1. amorphous Fe62B21Si10Mo7: r²SCAN (remark: a learned potential made the glass) harmonic lattice specific heat C_V at 100 K 0.226 J/g·K, harmonic lattice specific heat C_V at 150 K 0.324 J/g·K, harmonic lattice specific heat C_V at 200 K 0.386 J/g·K, harmonic lattice specific heat C_V at 250 K 0.426 J/g·K, harmonic lattice specific heat C_V at room temperature 0.453 J/g·K, harmonic lattice specific heat C_V at 400 K 0.484 J/g·K
2. melt-quenched amorphous La₂O₃-HfO₂ (37 mol% La₂O₃, balance HfO₂): r²SCAN+rVV10 (remark: a learned potential made the glass) harmonic lattice specific heat C_V at 500 K 0.339 J/g·K, harmonic lattice specific heat C_V at 600 K 0.347 J/g·K